| Crystal | Space group | experiment | Functional | Formation energy [eV/atom] |
|---|---|---|---|---|
| Al₃Th | P6₃/mmc | formation enthalpy = -26.7 kcal/mol (298 K) | MACE-MPA-0 (machine-learned potential) | -0.42 |
| Al₅InP₆ | P31m | - | GGA-PBE | -0.56 |